We ran r2SCAN+U shifted to the HSE06 gap on β-Mn₂O₇V₂ (C2/m) and found that its n∞ is 2.33, its high-frequency dielectric constant is 5.44, its real refractive index (589 nm) is 2.76, its long-wavelength Δn is 0.168, its birefringence at 589 nm is 0.429 and its direct absorption onset at α = 1 μm⁻¹ is 2.25 eV.
We ran r2SCAN+rVV10 shifted to the HSE06 gap on BaCd₂Rb₂Se₄ (C2/m) and found that its n∞ is 2.19, its high-frequency dielectric constant is 4.82, its real refractive index (589 nm) is 2.37, its long-wavelength Δn is 0.041, its birefringence at 589 nm is 0.038 and its direct absorption onset at α = 1 μm⁻¹ is 2.31 eV.
When F₄O₂ReTl₂ (C2/m) is calculated with r2SCAN+rVV10 shifted to the HSE06 gap, the n∞ is 2.01, the high-frequency dielectric constant is 4.02, the real refractive index (589 nm) is 2.06, the long-wavelength Δn is 0.419, the birefringence at 589 nm is 0.473 and the νd is 24.
We ran r2SCAN+U shifted to the HSE06 gap on K₃MoO₈V₂ (P3̄m1) and found that its n∞ is 2.11, its high-frequency dielectric constant is 4.47, its real refractive index (589 nm) is 2.37, its long-wavelength Δn is 0.014, its birefringence at 589 nm is 0.124 and its direct absorption onset at α = 1 μm⁻¹ is 2.37 eV.
When (HBr)2(Se2Br2) (P1) is calculated with r2SCAN+rVV10 shifted to the HSE06 gap, the n∞ is 2.23, the high-frequency dielectric constant is 4.98, the real refractive index (589 nm) is 2.77, the long-wavelength Δn is 0.458, the birefringence at 589 nm is 1.254 and the direct absorption onset at α = 1 μm⁻¹ is 2.21 eV.
We ran r2SCAN+rVV10 shifted to the HSE06 gap on C₈H₁₁Cl₂CuN₂ (P1̄) and found that its n∞ is 1.80, its high-frequency dielectric constant is 3.23, its real refractive index (589 nm) is 1.84, its long-wavelength Δn is 0.286, its birefringence at 589 nm is 0.319 and its νd is 23.
We ran r2SCAN shifted to the HSE06 gap on YbRu2O6 (P-31m) and found that its n∞ is 3.62, its high-frequency dielectric constant is 13.1, its real refractive index (589 nm) is 2.73, its long-wavelength Δn is 1.326, its birefringence at 589 nm is 1.452 and its direct absorption onset at α = 1 μm⁻¹ is 1.02 eV.
We ran r2SCAN+U shifted to the HSE06 gap on FrFePO4·6H2O (Imm2) and found that its n∞ is 1.55, its high-frequency dielectric constant is 2.41, its real refractive index (589 nm) is 1.57, its long-wavelength Δn is 0.009, its birefringence at 589 nm is 0.009 and its νd is 65.
We ran r2SCAN shifted to the HSE06 gap on ZnHfN2 (P3m1) and found that its n∞ is 2.61, its high-frequency dielectric constant is 6.80, its real refractive index (589 nm) is 2.73, its long-wavelength Δn is 0.159, its birefringence at 589 nm is 0.187 and its νd is 17.
When Np₂Rb₃Se₆Tl (C2/m) is calculated with r2SCAN+rVV10 shifted to the HSE06 gap, the n∞ is 2.48, the high-frequency dielectric constant is 6.15, the real refractive index (589 nm) is 2.51, the long-wavelength Δn is 0.416, the birefringence at 589 nm is 0.244 and the direct absorption onset at α = 1 μm⁻¹ is 1.45 eV.
When LaTe₆Tl₃Tm₂ (C2/m) is calculated with r2SCAN+rVV10 shifted to the HSE06 gap, the n∞ is 2.97, the high-frequency dielectric constant is 8.85, the real refractive index (589 nm) is 3.45, the long-wavelength Δn is 0.061, the birefringence at 589 nm is 0.060 and the direct absorption onset at α = 1 μm⁻¹ is 2.34 eV.
When CmZnSbO (P4/nmm) is calculated with r2SCAN shifted to the HSE06 gap, the n∞ is 3.36, the high-frequency dielectric constant is 11.3, the real refractive index (589 nm) is 3.95, the long-wavelength Δn is 0.113, the birefringence at 589 nm is 0.039 and the direct absorption onset at α = 1 μm⁻¹ is 1.87 eV.
We ran r2SCAN+rVV10 shifted to the HSE06 gap on Ag₅Te₄Y (Immm) and found that its n∞ is 3.26, its high-frequency dielectric constant is 10.6, its real refractive index (589 nm) is 3.63, its long-wavelength Δn is 0.353, its birefringence at 589 nm is 0.694 and its direct absorption onset at α = 1 μm⁻¹ is 0.78 eV.
We ran r2SCAN+rVV10 shifted to the HSE06 gap on Te6O11Br2 (Cmcm) and found that its n∞ is 2.28, its high-frequency dielectric constant is 5.22, its real refractive index (589 nm) is 2.39, its long-wavelength Δn is 0.084, its birefringence at 589 nm is 0.102 and its νd is 16.
When Ge₂Mg₆Si (Immm) is calculated with r2SCAN shifted to the HSE06 gap, the n∞ is 3.61, the high-frequency dielectric constant is 13.1, the real refractive index (589 nm) is 4.74, the long-wavelength Δn is 0.002, the birefringence at 589 nm is 0.015 and the direct absorption onset at α = 1 μm⁻¹ is 2.08 eV.
We ran r2SCAN shifted to the HSE06 gap on Ba2PuTiO6 (Fm-3m) and found that its n∞ is 2.13, its high-frequency dielectric constant is 4.52, its real refractive index (589 nm) is 2.19, its νd is 23, its direct absorption onset at α = 1 μm⁻¹ is 3.60 eV and its theoretical offset of the absorption onset above the band gap is 0.17 eV.
We ran r2SCAN shifted to the HSE06 gap on Rb3Sr2BiO6 (C2/m) and found that its n∞ is 1.87, its high-frequency dielectric constant is 3.49, its real refractive index (589 nm) is 1.93, its long-wavelength Δn is 0.043, its birefringence at 589 nm is 0.051 and its νd is 16.
We ran r2SCAN shifted to the HSE06 gap on O₄RbSbTl₂ (Cm) and found that its n∞ is 2.00, its high-frequency dielectric constant is 3.99, its real refractive index (589 nm) is 2.09, its long-wavelength Δn is 0.060, its birefringence at 589 nm is 0.080 and its νd is 13.
We ran r2SCAN+rVV10 shifted to the HSE06 gap on C12H9CdCl2N3 (P-1) and found that its n∞ is 1.93, its high-frequency dielectric constant is 3.71, its real refractive index (589 nm) is 2.03, its long-wavelength Δn is 0.553, its birefringence at 589 nm is 0.704 and its νd is 11.
We ran r2SCAN+U+rVV10 shifted to the HSE06 gap on K2TlCrCl6 (P21/c) and found that its n∞ is 1.85, its high-frequency dielectric constant is 3.42, its real refractive index (589 nm) is 1.92, its long-wavelength Δn is 0.020, its birefringence at 589 nm is 0.026 and its νd is 15.
When AuBaSe₃Y (Cmcm) is calculated with r2SCAN+rVV10 shifted to the HSE06 gap, the n∞ is 2.70, the high-frequency dielectric constant is 7.27, the real refractive index (589 nm) is 2.98, the long-wavelength Δn is 0.070, the birefringence at 589 nm is 0.123 and the direct absorption onset at α = 1 μm⁻¹ is 2.27 eV.
When B₂Ba₃O₆ (C2/m) is calculated with r2SCAN shifted to the HSE06 gap, the n∞ is 1.76, the high-frequency dielectric constant is 3.09, the real refractive index (589 nm) is 1.78, the long-wavelength Δn is 0.062, the birefringence at 589 nm is 0.066 and the νd is 52. Experimentally, B2Ba3O6 (phase not stated) has a refractive index of 1.756 (at 589 nm, least principal value).
When C₂₁H₁₆O₃ (P2₁) is calculated with r2SCAN+rVV10 shifted to the HSE06 gap, the n∞ is 1.87, the high-frequency dielectric constant is 3.48, the real refractive index (589 nm) is 1.94, the long-wavelength Δn is 0.054, the birefringence at 589 nm is 0.076 and the νd is 14.
We ran r2SCAN shifted to the HSE06 gap on F₆GaPbTl (P312) and found that its n∞ is 1.62, its high-frequency dielectric constant is 2.63, its real refractive index (589 nm) is 1.65, its long-wavelength Δn is 0.030, its birefringence at 589 nm is 0.030 and its νd is 36.